First-principles data

formula & space group & case & experiment & functional & remark & result \\
\hline
M-GdTaO$_4$ & - & substitutional fluorine on the oxygen site (F$_{O}$) (4-fold site), 1 in 16 & - & DFT-PBEsol & - & lattice constant a 6.998 Å; lattice constant b 11.06 Å; lattice constant c 5.083 Å; mean distance from the doped site to its nearest neighbour 2.079 Å; change in volume per atom 1.528 % \\
hexagonal SrPt$_4$B & P6/mmm, No. 191 & neutral platinum monovacancy (V$_{Pt}$) (13-fold site), 36-atom cell & - & DFT-HSE06 & - & density of states within about 0.4 eV of the Fermi level 0.325 states/eV per atom \\
monoclinic Y$_2$Nb$_2$C$_3$ & C2/m, No. 12 & (110) surface, 9.7 Å film & - & DFT-PBEsol & - & surface energy 2.18 J/m2 \\
tetragonal ZrInAl$_2$ & I$\bar{4}$m2, No. 119 & (100) surface, 6.0 Å film & - & DFT-HSE06 & - & calculated band gap 0.00 eV \\
Ti3CuPt2 & P4/mmm & - & - & vdW-DF3-opt1 & - & volume 14.7 Å³/atom \\
orthorhombic Ca$_2$MgCu$_3$As$_4$ & C222, No. 21 & - & - & HISS & - & density of states within about 0.4 eV of the Fermi level 0.074 states/eV per atom \\
corundum-type V$_2$O$_3$ & - & (11$\bar{2}$0) surface, 4.8 Å film & bulk V2O3 (phase not stated): band gap = 0.6 eV (approximate, insulating phase below about 150 K) & DFT-HSE06 & doubtful & calculated band gap 0.21 eV \\
LaCuIrGe2 & I-4m2 & (100) surface, 4.2 Å film & - & SevenNet-0 (machine-learned potential) & - & surface energy 0.82 J/m2 \\